First-principles data

According to r²SCAN+rVV10, a-(GeO2)0.89(ZnO)0.11 (remark: a learned potential made the glass) has a mass density (ρ) of 3.776 g cm⁻³, a Young's modulus (Y) of 44.9 GPa, a mean number of nearest neighbours around a cation of 4.09, an average bond distance of 1.779 angstrom and an E_form of -1.69 eV per atom. At the r²SCAN+rVV10 level, a-(ZrO2)0.482(Bi2O3)0.205(TeO2)0.313 (remark: a learned potential made the glass) shows a mass density (ρ) of 6.321 g cm⁻³, a Young's modulus (Y) of 62.2 GPa, a mean number of nearest neighbours around a cation of 5.43, an average bond distance of 2.157 angstrom and an E_form of -2.24 eV per atom. At the r²SCAN level, a-(SiO2)0.641(Y2O3)0.147(P2O5)0.135(BaO)0.077 (remark: a learned potential made the glass) shows a DC dielectric constant of 7.17. At the r²SCAN+rVV10 level, a-Y0.53Hf0.47O1.136N0.399 (remark: a learned potential made the glass) shows a mass density (ρ) of 7.273 g cm⁻³, a Young's modulus (Y) of 125 GPa, a mean number of nearest neighbours around a cation of 5.97, an average bond distance of 2.227 angstrom and an E_form of -3.23 eV per atom.